Relaxed structures from a DFT study of Co on W's site beside an adatom of H in free-standing monolayer 2H-WSe2

They can include metastable forms and reference structures, such as a clean host or a free molecule. Learned potentials proposed many of the starting structures, and made any amorphous part.

A slab (CoHSe72W35), relaxed in HSE06:
109
Lattice="19.7233 0 0 -9.8616 17.0809 0 0 0 19" pbc="T T F"
Se 3.307 1.909 7.17
Se 6.593 1.898 7.199
Se 9.873 1.896 7.226
Se -0.002 1.975 7.171
Se 8.226 4.748 7.217
Se 11.508 4.74 7.233
Se 14.789 4.73 7.241
Se -1.656 4.774 7.2
Se 1.654 4.798 7.173
Se 4.94 4.76 7.199
Se -3.293 7.594 7.223
Se 0 7.61 7.213
Se 3.294 7.613 7.213
Se 6.579 7.601 7.225
Se 9.859 7.594 7.232
Se 13.145 7.588 7.228
Se -4.931 10.431 7.222
Se -1.639 10.441 7.219
Se 11.491 10.44 7.24
Se 1.652 10.451 7.229
Se 4.934 10.451 7.247
Se -6.555 13.259 7.197
Se -3.271 13.276 7.212
Se 0.015 13.286 7.23
Se -8.154 16.093 7.173
Se -4.882 16.116 7.173
Se -1.622 16.127 7.213
Se 1.657 16.129 7.248
Se 16.428 1.849 7.291
Se 13.153 1.884 7.259
Se 8.207 10.446 7.257
Se 3.307 13.297 7.275
Se 6.579 13.307 7.301
Se 9.814 13.298 7.287
Se 4.955 16.125 7.302
Se 8.422 16.246 7.676
Co 0.49 0.292 8.682
W 1.656 2.905 8.816
W 4.939 2.851 8.846
W -6.523 17.062 8.816
W 9.86 0 8.891
W 8.22 2.847 8.875
W 11.501 2.846 8.901
W 14.784 2.848 8.924
W -1.677 2.907 8.876
W -3.286 5.701 8.888
W 0.006 5.705 8.862
W 3.29 5.706 8.862
W 6.576 5.694 8.875
W 9.861 5.692 8.888
W 13.147 5.695 8.894
W -1.645 8.546 8.88
W 1.646 8.547 8.88
W 4.93 8.539 8.891
W 8.215 8.535 8.9
W 11.507 8.537 8.894
W 14.791 8.539 8.887
W -6.568 11.385 8.886
W -3.284 11.383 8.879
W -0.001 11.387 8.889
W 3.283 11.381 8.912
W 6.561 11.377 8.933
W 9.858 11.376 8.922
W -4.92 14.234 8.861
W -1.637 14.233 8.88
W 1.636 14.233 8.912
W 11.539 14.17 8.872
W -3.275 17.077 8.862
W 3.273 17.073 8.934
W 16.345 0.002 9.042
W 4.93 14.232 8.971
W 8.173 14.152 9.039
Se 0.003 1.84 10.391
Se -8.27 16.161 10.391
Se 3.279 1.893 10.479
Se 6.564 1.898 10.521
Se 1.649 4.747 10.522
Se 4.926 4.736 10.521
Se 8.212 4.74 10.541
Se -1.626 4.776 10.549
Se -3.285 7.598 10.547
Se 0.002 7.592 10.534
Se 3.283 7.583 10.541
Se -4.925 10.438 10.546
Se -1.647 10.437 10.546
Se -6.54 13.285 10.548
Se -3.287 13.287 10.533
Se -4.929 16.136 10.52
Se -1.654 16.132 10.541
Se 9.847 1.9 10.552
Se 13.128 1.908 10.582
Se 16.443 1.957 10.604
Se 11.5 4.749 10.556
Se 14.791 4.765 10.562
Se 6.569 7.576 10.551
Se 9.863 7.583 10.555
Se 13.151 7.592 10.554
Se 1.63 10.428 10.557
Se 4.912 10.409 10.575
Se 8.217 10.413 10.58
Se 11.521 10.426 10.56
Se -0.016 13.279 10.557
Se 3.255 13.266 10.589
Se 9.916 13.259 10.6
Se 1.609 16.13 10.576
Se 6.519 13.211 10.659
Se 4.84 16.12 10.659
Se 8.142 16.086 10.77
H 7.243 15.567 11.83

A slab (CoHSe72W35, charge -1, net moment 1 μB), relaxed in r2SCAN+rVV10:
109
Lattice="19.7951 0 0 -9.8975 17.143 0 0 0 19" pbc="T T F"
Se 3.306 1.909 7.193
Se 6.609 1.898 7.222
Se 9.91 1.897 7.248
Se 0.001 2.024 7.163
Se -1.659 4.8 7.22
Se 1.663 4.836 7.183
Se 4.955 4.774 7.216
Se 8.256 4.758 7.24
Se -3.304 7.626 7.245
Se 3.308 7.649 7.231
Se 6.602 7.622 7.246
Se -0.001 7.65 7.23
Se -4.953 10.472 7.247
Se -1.648 10.486 7.242
Se 1.657 10.496 7.249
Se -6.602 13.315 7.225
Se -3.296 13.328 7.242
Se -8.247 16.155 7.233
Se -4.924 16.171 7.196
Se -1.637 16.185 7.239
Se 16.499 1.848 7.301
Se 13.21 1.887 7.28
Se 11.555 4.75 7.256
Se 14.85 4.743 7.261
Se 9.899 7.613 7.254
Se 13.198 7.61 7.253
Se 4.955 10.492 7.263
Se 8.236 10.468 7.281
Se 11.54 10.467 7.27
Se 0.013 13.338 7.251
Se 3.327 13.346 7.294
Se 9.847 13.298 7.291
Se 6.627 13.36 7.325
Se 1.669 16.185 7.269
Se 4.994 16.181 7.319
Se 8.504 16.309 7.7
Co 0.48 0.384 8.704
W 1.647 2.942 8.83
W -6.571 17.109 8.843
W 8.248 2.849 8.899
W 11.548 2.849 8.925
W -1.678 2.918 8.892
W 4.948 2.86 8.866
W 14.852 2.851 8.944
W -3.294 5.725 8.911
W 0.012 5.739 8.881
W 3.303 5.735 8.881
W 6.596 5.708 8.897
W 9.9 5.705 8.913
W 13.202 5.707 8.919
W -4.947 8.571 8.914
W -1.65 8.583 8.904
W 1.652 8.585 8.901
W 4.949 8.573 8.912
W 8.246 8.552 8.925
W 11.551 8.553 8.921
W -6.586 11.432 8.918
W -3.301 11.425 8.908
W 0 11.434 8.914
W 3.299 11.423 8.934
W 11.524 14.168 8.912
W -4.955 14.291 8.892
W -1.647 14.284 8.907
W 1.647 14.283 8.935
W -3.304 17.133 8.888
W -0.001 17.139 8.915
W 6.582 11.417 8.954
W 9.89 11.401 8.951
W 4.96 14.284 8.989
W 3.3 17.13 8.954
W 8.262 14.177 9.059
W 6.543 17.139 9.051
Se 0.016 1.886 10.428
Se -8.377 16.233 10.382
Se 3.274 1.9 10.495
Se 6.579 1.901 10.546
Se 4.939 4.75 10.545
Se 1.656 4.78 10.546
Se 9.885 1.901 10.578
Se 13.189 1.909 10.604
Se 16.52 1.949 10.622
Se -1.626 4.795 10.568
Se 8.24 4.75 10.565
Se 11.547 4.757 10.582
Se 14.855 4.772 10.587
Se -3.293 7.627 10.576
Se 0.003 7.628 10.56
Se 3.296 7.617 10.564
Se 6.589 7.597 10.576
Se 9.9 7.601 10.585
Se 13.205 7.611 10.583
Se 8.239 10.436 10.606
Se 11.568 10.45 10.588
Se -4.944 10.476 10.58
Se -1.652 10.48 10.574
Se 1.639 10.472 10.582
Se 4.933 10.45 10.601
Se -6.583 13.339 10.586
Se -3.308 13.339 10.561
Se -0.014 13.331 10.585
Se 3.279 13.317 10.612
Se -4.972 16.196 10.554
Se -1.666 16.19 10.567
Se 1.626 16.187 10.599
Se 6.566 13.264 10.674
Se 9.944 13.257 10.658
Se 4.888 16.179 10.675
Se 8.222 16.139 10.783
H 7.309 15.622 11.837

A slab (CoHSe72W35, charge -1, net moment 1 μB), relaxed in r2SCAN+rVV10:
109
Lattice="19.7951 0 0 -9.8975 17.143 0 0 0 19" pbc="T T F"
Se 16.482 1.915 7.632
Se -0.01 2.021 7.619
Se -1.666 4.838 7.621
Se 4.923 16.176 7.635
Se 6.577 1.886 7.724
Se 9.879 1.9 7.684
Se 13.18 1.903 7.658
Se 4.941 4.738 7.704
Se 1.657 4.796 7.662
Se 8.235 4.752 7.694
Se 11.534 4.763 7.675
Se 14.835 4.78 7.651
Se 3.305 7.626 7.683
Se 6.596 7.612 7.693
Se 9.894 7.619 7.693
Se 13.19 7.629 7.682
Se -3.309 7.653 7.666
Se 0.002 7.65 7.666
Se -4.955 10.497 7.702
Se -1.656 10.498 7.685
Se 1.65 10.488 7.678
Se 4.956 10.476 7.686
Se 8.258 10.475 7.713
Se 11.558 10.477 7.726
Se -3.327 13.348 7.74
Se -0.012 13.339 7.687
Se 3.3 13.331 7.68
Se 6.609 13.322 7.67
Se -1.671 16.186 7.708
Se 1.635 16.187 7.674
Se 8.249 16.166 7.689
Se 3.286 1.835 7.759
Se 9.957 13.315 7.751
Se -6.624 13.367 7.777
Se -4.993 16.178 7.77
Se -8.511 16.316 8.19
Co 19.299 0.394 9.169
W -1.662 2.95 9.273
W 1.67 2.923 9.342
W 11.541 2.854 9.334
W 14.84 2.867 9.303
W -3.308 5.741 9.316
W -0.013 5.741 9.32
W 9.892 5.709 9.35
W 13.194 5.714 9.332
W -4.949 8.576 9.348
W -1.652 8.587 9.337
W 1.651 8.585 9.34
W 0.003 11.435 9.349
W 3.302 11.427 9.345
W 1.647 14.287 9.342
W 4.956 14.296 9.332
W 3.3 17.138 9.324
W 6.559 17.121 9.287
W 9.898 -0.001 9.352
W 4.936 2.849 9.391
W 8.243 2.851 9.364
W 3.292 5.726 9.351
W 6.589 5.709 9.359
W 4.947 8.574 9.353
W 8.243 8.558 9.361
W 11.547 8.557 9.364
W -6.576 11.419 9.399
W -3.296 11.422 9.373
W 6.587 11.436 9.36
W 9.904 11.408 9.399
W 8.268 14.175 9.366
W -4.955 14.283 9.442
W -1.642 14.284 9.374
W -3.296 17.129 9.399
W 11.549 14.177 9.528
W -6.532 17.124 9.517
Se 8.338 16.23 10.847
Se -0.029 1.923 10.886
Se 16.506 1.911 10.939
Se 6.605 1.911 11.047
Se 9.908 1.904 11.014
Se 13.209 1.906 10.981
Se -1.664 4.792 10.985
Se 1.623 4.804 11.012
Se 4.938 4.774 11.03
Se 8.246 4.76 11.02
Se 11.552 4.755 11.001
Se 14.85 4.757 10.981
Se -3.297 7.621 11
Se -0.004 7.632 10.996
Se 3.292 7.63 11.013
Se 6.589 7.614 11.022
Se 9.894 7.604 11.023
Se 13.204 7.601 11.012
Se -4.927 10.447 11.041
Se 11.557 10.438 11.049
Se -1.634 10.471 11.019
Se 1.653 10.482 11.011
Se 4.942 10.478 11.019
Se 8.225 10.452 11.032
Se 0.018 13.331 11.022
Se 3.307 13.341 10.998
Se 6.577 13.34 11.032
Se -1.618 16.187 11.039
Se 1.665 16.193 11.003
Se 4.962 16.201 10.994
H -9.237 16.763 11.014
Se 3.266 1.944 11.073
Se -6.545 13.246 11.136
Se -3.268 13.313 11.054
Se 9.853 13.262 11.11
Se -4.86 16.173 11.137
Se -8.006 16.011 11.381

A slab (CoHSe72W35, charge -1, net moment 3 μB), relaxed in r2SCAN+rVV10:
109
Lattice="19.7951 0 0 -9.8975 17.143 0 0 0 19" pbc="T T F"
Se 3.33 1.921 7.181
Se 6.619 1.905 7.215
Se 9.911 1.902 7.239
Se 0.006 1.959 7.195
Se -1.657 4.784 7.213
Se 1.657 4.802 7.19
Se 4.96 4.779 7.215
Se 8.258 4.767 7.233
Se 11.554 4.758 7.249
Se -3.305 7.618 7.241
Se -0.003 7.632 7.229
Se 3.301 7.634 7.227
Se 6.603 7.631 7.239
Se 9.898 7.626 7.249
Se 13.194 7.617 7.247
Se -4.953 10.471 7.241
Se -1.65 10.475 7.235
Se 1.648 10.482 7.241
Se -6.584 13.316 7.216
Se -3.289 13.323 7.229
Se 0.005 13.329 7.241
Se -8.196 16.167 7.192
Se -4.909 16.175 7.19
Se -1.635 16.184 7.227
Se 16.498 1.845 7.303
Se 13.206 1.89 7.27
Se 14.848 4.744 7.256
Se 4.944 10.482 7.256
Se 8.24 10.49 7.271
Se 11.533 10.486 7.256
Se 3.301 13.334 7.279
Se 6.579 13.342 7.292
Se 9.847 13.362 7.302
Se 1.652 16.183 7.256
Se 4.946 16.168 7.29
Se 8.364 16.258 7.607
Co 0.436 0.247 8.726
W 3.362 0.006 8.838
W 1.687 2.906 8.838
W -1.658 2.913 8.891
W 4.961 2.864 8.865
W 8.255 2.857 8.892
W 11.547 2.853 8.916
W 14.848 2.852 8.937
W -3.292 5.716 8.908
W 0.003 5.721 8.882
W 3.298 5.724 8.88
W 6.602 5.719 8.892
W 9.9 5.715 8.906
W 13.2 5.714 8.913
W -4.95 8.571 8.908
W -1.652 8.574 8.9
W 1.648 8.574 8.897
W 4.944 8.567 8.906
W 8.245 8.572 8.916
W 11.549 8.573 8.914
W -6.593 11.433 8.908
W -3.298 11.424 8.9
W -0.006 11.425 8.906
W 3.286 11.416 8.924
W 6.573 11.419 8.942
W 9.895 11.431 8.937
W -8.208 14.251 8.891
W -4.94 14.285 8.882
W -1.648 14.282 8.897
W 1.633 14.279 8.924
W -3.291 17.136 8.88
W -0.006 17.14 8.906
W 3.279 17.126 8.942
W 8.17 14.202 9.026
W 4.929 14.274 8.972
W 6.485 17.112 9.025
Se 0.014 1.832 10.417
Se -8.301 16.24 10.418
Se 3.308 1.909 10.512
Se 6.594 1.905 10.541
Se 1.654 4.757 10.544
Se 4.947 4.757 10.542
Se -4.949 16.196 10.544
Se 9.887 1.904 10.57
Se 13.185 1.908 10.594
Se 16.519 1.931 10.602
Se -1.629 4.782 10.573
Se 8.244 4.759 10.56
Se 11.546 4.763 10.575
Se 14.851 4.771 10.582
Se -3.296 7.621 10.569
Se 0.001 7.615 10.556
Se 3.292 7.608 10.561
Se 6.593 7.609 10.569
Se 9.899 7.616 10.575
Se 13.199 7.62 10.576
Se 4.924 10.446 10.59
Se -4.945 10.477 10.57
Se -1.655 10.472 10.569
Se 1.632 10.462 10.576
Se 8.245 10.463 10.594
Se 11.558 10.474 10.582
Se -6.572 13.342 10.572
Se -3.301 13.335 10.556
Se -0.02 13.324 10.577
Se 3.258 13.309 10.603
Se 9.933 13.336 10.605
Se -1.663 16.189 10.561
Se 1.611 16.184 10.59
Se 6.53 13.26 10.665
Se 4.85 16.166 10.666
Se 8.166 16.142 10.752
H 7.265 15.62 11.819

A slab (CoHSe72W35, charge -1, net moment 3 μB), relaxed in r2SCAN+rVV10:
109
Lattice="19.7951 0 0 -9.8975 17.143 0 0 0 19" pbc="T T F"
Se 16.461 1.925 7.636
Se -1.66 4.805 7.644
Se 4.906 16.178 7.644
Se 6.583 1.888 7.729
Se 9.88 1.904 7.69
Se 13.172 1.908 7.665
Se -0.009 1.96 7.662
Se 4.944 4.738 7.714
Se 1.657 4.786 7.667
Se 8.237 4.758 7.703
Se 11.532 4.771 7.683
Se 14.831 4.782 7.665
Se -3.302 7.636 7.676
Se 0.004 7.631 7.68
Se 3.308 7.617 7.695
Se 6.602 7.617 7.702
Se 9.896 7.631 7.703
Se 13.189 7.635 7.691
Se -4.942 10.482 7.708
Se -1.645 10.481 7.691
Se 1.653 10.474 7.685
Se 4.956 10.471 7.694
Se 8.266 10.493 7.714
Se 11.554 10.498 7.729
Se -3.297 13.332 7.737
Se -0.002 13.327 7.691
Se 3.291 13.324 7.68
Se 6.583 13.316 7.669
Se -1.651 16.182 7.708
Se 1.634 16.185 7.676
Se 8.194 16.17 7.659
Se 3.287 1.827 7.778
Se -6.57 13.344 7.755
Se 9.958 13.381 7.776
Se -4.942 16.161 7.753
Se -8.38 16.269 8.131
Co 19.296 0.284 9.21
W 16.425 0.009 9.296
W 11.537 2.86 9.342
W 14.828 2.868 9.317
W 18.102 2.912 9.296
W -3.302 5.729 9.33
W -0.003 5.723 9.336
W 13.189 5.722 9.342
W -1.647 8.574 9.347
W 1.649 14.283 9.347
W 4.939 14.286 9.335
W 3.285 17.139 9.33
W 4.943 2.848 9.398
W 1.65 2.926 9.352
W 8.246 2.853 9.37
W 3.292 5.716 9.363
W 6.592 5.713 9.369
W 9.892 5.718 9.359
W -4.943 8.567 9.357
W 1.653 8.574 9.351
W 4.951 8.571 9.361
W 8.246 8.577 9.369
W 11.549 8.575 9.371
W -6.567 11.417 9.4
W -3.28 11.412 9.377
W 0.01 11.423 9.356
W 3.299 11.424 9.351
W 6.594 11.434 9.363
W 9.902 11.439 9.398
W -4.919 14.27 9.438
W -1.625 14.278 9.377
W 8.194 14.254 9.353
W -3.273 17.122 9.4
W 0.007 17.141 9.356
W -8.142 14.197 9.507
W -6.465 17.091 9.507
Se -0.025 1.873 10.892
Se 8.261 16.229 10.893
H -9.191 16.74 10.943
Se 9.907 1.905 11.021
Se 13.195 1.907 10.992
Se 16.476 1.916 10.969
Se -1.661 4.767 10.997
Se 1.629 4.792 11.034
Se 4.942 4.769 11.039
Se 8.248 4.764 11.028
Se 11.548 4.761 11.011
Se 14.843 4.762 10.992
Se -3.292 7.61 11.012
Se -0.001 7.618 11.008
Se 3.297 7.623 11.022
Se 6.596 7.621 11.03
Se 9.896 7.618 11.028
Se 13.201 7.61 11.021
Se -4.918 10.439 11.044
Se -1.626 10.46 11.028
Se 1.657 10.472 11.02
Se 4.945 10.477 11.023
Se 8.238 10.478 11.039
Se 0.026 13.322 11.028
Se 3.3 13.335 11.008
Se 6.563 13.338 11.032
Se -1.602 16.182 11.043
Se 1.661 16.189 11.012
Se 4.938 16.198 10.997
Se 3.267 1.922 11.064
Se 6.61 1.907 11.051
Se 11.551 10.465 11.051
Se -6.502 13.238 11.142
Se -3.243 13.301 11.058
Se 9.865 13.351 11.066
Se -4.815 16.155 11.144
Se -7.948 16.017 11.364

A slab (CoHSe72W35, charge -1, net moment 5 μB), relaxed in r2SCAN+rVV10:
109
Lattice="19.7951 0 0 -9.8975 17.143 0 0 0 19" pbc="T T F"
Se 3.307 1.908 7.213
Se 6.608 1.903 7.224
Se 9.905 1.903 7.239
Se -0.008 1.986 7.202
Se -1.662 4.792 7.232
Se 1.654 4.796 7.214
Se 4.953 4.77 7.224
Se 8.253 4.764 7.236
Se 11.551 4.759 7.248
Se -3.304 7.623 7.243
Se -0.003 7.632 7.234
Se 3.3 7.631 7.231
Se 6.601 7.625 7.24
Se 9.897 7.622 7.248
Se 13.195 7.617 7.249
Se -4.947 10.469 7.243
Se -1.649 10.476 7.238
Se 1.649 10.481 7.24
Se 4.945 10.477 7.25
Se -6.579 13.307 7.233
Se -3.288 13.323 7.234
Se 0.004 13.329 7.24
Se -8.181 16.142 7.202
Se -4.916 16.176 7.214
Se -1.638 16.184 7.231
Se 1.649 16.186 7.25
Se 13.202 1.896 7.264
Se 16.5 1.872 7.291
Se 14.846 4.753 7.254
Se 8.244 10.484 7.264
Se 11.54 10.479 7.255
Se 3.3 13.333 7.267
Se 6.58 13.331 7.268
Se 9.872 13.351 7.29
Se 4.938 16.174 7.266
Se 8.315 16.229 7.509
Co 0.245 0.138 8.816
W -1.65 2.911 8.904
W 1.673 2.901 8.872
W 4.953 2.859 8.881
W 8.25 2.856 8.896
W 11.543 2.854 8.914
W 14.846 2.859 8.93
W -3.302 5.728 8.912
W 0 5.731 8.895
W 3.301 5.728 8.889
W 6.599 5.715 8.896
W 9.897 5.713 8.907
W 13.197 5.714 8.914
W -4.948 8.571 8.911
W -1.651 8.576 8.905
W 1.649 8.576 8.901
W 4.945 8.568 8.905
W 8.245 8.568 8.914
W 11.547 8.57 8.914
W -6.587 11.419 8.912
W -3.295 11.424 8.905
W -0.002 11.427 8.906
W 3.29 11.418 8.917
W 6.577 11.42 8.931
W 9.9 11.426 8.931
W -8.204 14.257 8.905
W -4.934 14.277 8.895
W -1.645 14.281 8.901
W 1.636 14.282 8.917
W 4.936 14.278 8.95
W -6.547 17.14 8.872
W -3.286 17.136 8.889
W -0.005 17.141 8.905
W 3.282 17.127 8.931
W 8.182 14.188 8.991
W 6.48 17.131 8.991
Se 0.009 1.926 10.516
Se 3.3 1.904 10.534
Se -8.224 16.187 10.517
Se 6.594 1.904 10.552
Se 9.888 1.904 10.57
Se 13.185 1.907 10.586
Se 16.51 1.932 10.594
Se -1.642 4.791 10.577
Se 1.657 4.775 10.556
Se 4.946 4.758 10.552
Se 8.243 4.758 10.563
Se 11.543 4.762 10.575
Se 14.845 4.771 10.583
Se -3.297 7.627 10.576
Se 0.002 7.625 10.566
Se 3.295 7.615 10.565
Se 6.593 7.61 10.57
Se 9.896 7.614 10.575
Se 13.197 7.619 10.577
Se -4.94 10.473 10.576
Se -1.65 10.475 10.572
Se 1.639 10.468 10.575
Se 4.93 10.452 10.584
Se 8.244 10.464 10.586
Se 11.556 10.469 10.583
Se -6.569 13.324 10.576
Se -3.293 13.331 10.566
Se -0.012 13.327 10.575
Se 3.269 13.315 10.589
Se 6.539 13.272 10.644
Se 9.929 13.33 10.596
Se -4.933 16.189 10.556
Se -1.655 16.187 10.565
Se 1.619 16.185 10.584
Se 4.866 16.168 10.644
Se 8.185 16.154 10.659
H 7.355 15.674 11.798

A slab (CoHSe72W35, charge -1, net moment 1 μB), relaxed in HSE06:
109
Lattice="19.7233 0 0 -9.8616 17.0809 0 0 0 19" pbc="T T F"
Se 3.296 1.902 7.2
Se 6.587 1.892 7.23
Se 0 2.028 7.169
Se 8.226 4.741 7.246
Se -1.654 4.795 7.223
Se 1.659 4.822 7.192
Se 4.938 4.758 7.224
Se 0.001 7.627 7.237
Se 3.297 7.623 7.238
Se -1.64 10.451 7.249
Se -6.578 13.265 7.235
Se -3.283 13.281 7.249
Se -8.215 16.094 7.237
Se -4.903 16.114 7.203
Se -1.629 16.127 7.246
Se 16.442 1.844 7.312
Se 9.875 1.891 7.255
Se 13.162 1.881 7.286
Se 11.513 4.734 7.262
Se 14.797 4.728 7.267
Se -3.292 7.604 7.251
Se 6.578 7.595 7.253
Se 9.863 7.586 7.261
Se 13.151 7.583 7.259
Se -4.933 10.436 7.253
Se 8.206 10.43 7.288
Se 11.5 10.428 7.276
Se 1.652 10.46 7.257
Se 4.937 10.454 7.27
Se 9.813 13.247 7.296
Se 0.015 13.291 7.258
Se 3.316 13.298 7.302
Se 6.603 13.309 7.331
Se 1.663 16.128 7.277
Se 4.969 16.122 7.322
Se 8.462 16.248 7.699
Co 0.473 0.375 8.705
W 1.651 2.933 8.835
W -6.542 17.052 8.847
W 8.22 2.84 8.903
W 11.507 2.839 8.928
W 14.797 2.844 8.946
W -1.666 2.924 8.892
W 4.931 2.851 8.87
W -3.283 5.71 8.913
W 0.01 5.724 8.884
W 3.293 5.718 8.886
W 6.573 5.688 8.901
W 9.864 5.685 8.916
W 13.155 5.688 8.922
W -4.929 8.543 8.917
W 4.932 8.544 8.916
W 8.217 8.521 8.928
W 11.51 8.522 8.924
W -1.643 8.555 8.907
W 1.647 8.556 8.906
W -6.56 11.387 8.921
W -3.287 11.385 8.911
W 0.001 11.394 8.918
W 3.289 11.382 8.937
W 11.48 14.122 8.913
W -4.934 14.241 8.895
W -1.639 14.233 8.91
W 1.642 14.232 8.939
W -3.289 17.072 8.891
W -0.001 17.078 8.919
W 6.557 11.374 8.957
W 9.858 11.357 8.953
W 4.941 14.235 8.992
W 3.287 17.07 8.959
W 8.237 14.12 9.06
W 6.51 17.069 9.053
Se 0.009 1.89 10.426
Se -8.342 16.179 10.386
Se 3.265 1.893 10.497
Se 6.556 1.895 10.546
Se 4.922 4.734 10.546
Se 1.652 4.767 10.546
Se 9.85 1.896 10.578
Se 13.142 1.904 10.603
Se 16.465 1.946 10.614
Se 8.211 4.734 10.566
Se 11.506 4.742 10.581
Se -1.621 4.788 10.568
Se 14.801 4.758 10.586
Se -3.281 7.604 10.575
Se 0.005 7.604 10.561
Se 3.285 7.592 10.566
Se 6.566 7.571 10.576
Se 9.865 7.574 10.584
Se 13.158 7.584 10.582
Se -4.924 10.439 10.581
Se -1.645 10.444 10.575
Se 1.634 10.436 10.583
Se 4.916 10.413 10.602
Se 8.21 10.398 10.605
Se 11.528 10.411 10.588
Se -6.56 13.291 10.582
Se -3.295 13.291 10.561
Se -0.013 13.284 10.586
Se 3.269 13.27 10.612
Se -4.95 16.138 10.554
Se -1.659 16.133 10.568
Se 1.619 16.13 10.599
Se 6.544 13.215 10.671
Se 9.913 13.206 10.656
Se 4.866 16.119 10.679
Se 8.191 16.076 10.767
H 7.291 15.562 11.831

A slab (CoHSe72W35, charge -1, net moment 1 μB), relaxed in HSE06:
109
Lattice="19.7233 0 0 -9.8616 17.0809 0 0 0 19" pbc="T T F"
Se 16.42 1.905 7.635
Se -0.004 2.021 7.622
Se -1.66 4.82 7.627
Se 4.903 16.115 7.639
Se 6.556 1.878 7.728
Se 9.844 1.892 7.688
Se 13.132 1.894 7.662
Se 4.924 4.72 7.709
Se 8.206 4.734 7.699
Se 11.493 4.744 7.679
Se 1.654 4.788 7.663
Se 14.781 4.761 7.656
Se -3.297 7.625 7.669
Se 0.001 7.623 7.67
Se 3.294 7.601 7.687
Se 6.573 7.583 7.697
Se 9.859 7.589 7.697
Se 13.142 7.6 7.686
Se 1.644 10.45 7.682
Se 4.938 10.437 7.69
Se 8.227 10.434 7.718
Se 11.517 10.437 7.731
Se -4.936 10.456 7.706
Se -1.65 10.46 7.69
Se -3.316 13.299 7.745
Se -0.012 13.29 7.692
Se 3.288 13.281 7.684
Se 6.587 13.27 7.679
Se -1.662 16.126 7.713
Se 1.629 16.127 7.678
Se 8.219 16.102 7.691
Se 3.274 1.827 7.769
Se -6.601 13.316 7.785
Se 9.922 13.262 7.756
Se -4.968 16.117 7.773
Se -8.467 16.253 8.189
Co 19.236 0.381 9.164
W 11.499 2.843 9.335
W -1.664 2.936 9.274
W 1.663 2.926 9.34
W 14.786 2.854 9.304
W -3.296 5.721 9.317
W -0.011 5.722 9.321
W 13.146 5.691 9.333
W -4.931 8.543 9.349
W -1.646 8.555 9.338
W 1.645 8.553 9.341
W 3.289 11.384 9.346
W 1.641 14.233 9.343
W 4.936 14.243 9.334
W 3.286 17.073 9.324
W 6.531 17.061 9.288
W 4.923 2.838 9.392
W 8.214 2.839 9.365
W 3.282 5.707 9.352
W 6.566 5.687 9.36
W 9.857 5.687 9.351
W 4.93 8.543 9.354
W 8.213 8.524 9.362
W 11.506 8.523 9.365
W -6.551 11.373 9.4
W -3.284 11.378 9.374
W 0.003 11.392 9.351
W 6.562 11.389 9.361
W 9.867 11.362 9.4
W 8.242 14.126 9.366
W -4.934 14.231 9.444
W -1.636 14.23 9.376
W -3.28 17.068 9.401
W 0.002 17.078 9.353
W 11.503 14.119 9.531
W -6.497 17.053 9.521
Se 8.307 16.174 10.846
Se -0.021 1.923 10.882
Se 16.444 1.902 10.938
Se 6.584 1.903 11.045
Se 9.874 1.896 11.012
Se 13.161 1.898 10.978
Se 8.217 4.742 11.017
Se 11.511 4.736 10.999
Se 14.797 4.739 10.978
Se -1.658 4.773 10.981
Se 1.62 4.794 11.01
Se 4.921 4.757 11.027
Se -3.285 7.593 10.998
Se -0.005 7.604 10.994
Se 3.281 7.604 11.011
Se 6.565 7.585 11.019
Se 9.858 7.574 11.02
Se 13.157 7.571 11.009
Se -4.908 10.406 11.039
Se -1.629 10.432 11.017
Se 1.647 10.443 11.009
Se 4.923 10.439 11.017
Se 8.194 10.411 11.029
Se 11.516 10.397 11.046
Se 0.019 13.281 11.02
Se 3.295 13.291 10.996
Se 6.555 13.29 11.026
Se -1.609 16.127 11.037
Se 1.659 16.133 11.001
Se 4.941 16.141 10.991
Se 3.253 1.941 11.066
Se -6.52 13.192 11.133
Se 9.812 13.207 11.108
Se -3.255 13.262 11.052
Se -4.832 16.112 11.139
H -9.189 16.714 11.086
Se -7.959 15.939 11.378
